First-principles data

Formula	System	Functional	Remark	Result
reaction Ru(CH3)Cp(CO)2* → Ru(CH3)Cp(CO)* + CO* on Ru(0001) precovered with 7.5 CO per nm²	simulation cell of 1.59 nm² in the surface plane	RPBE//rev-vdW-DF2	-	transition-state level on the energy profile, with the gas-phase reactant as zero 1.68 eV; transition-state energy relative to that on the clean surface, both referenced to the gas phase 2.11 eV
reaction Mo(CH2CHCH2)Cp(CO)2* → Mo(CH2CHCH2)(CO)2* + (Cp)* on Mo(110) precovered with 4.6 O per nm²	simulation cell of 1.75 nm² in the surface plane	optB88-vdW//rev-vdW-DF2	the same calculation in rev-vdW-DF2 missed its lab check on clean surfaces' barriers; the barrier may be too high, as the path starts above the reactants' lowest state; any barrier to entering the layer is left out; DFT didn't follow the whole path	transition-state level on the energy profile, with the gas-phase reactant as zero -2.22 eV